Computed values

BaSe₂S (P2₁)
functional: r²SCAN+rVV10
enthalpy of formation: -1.3 eV per atom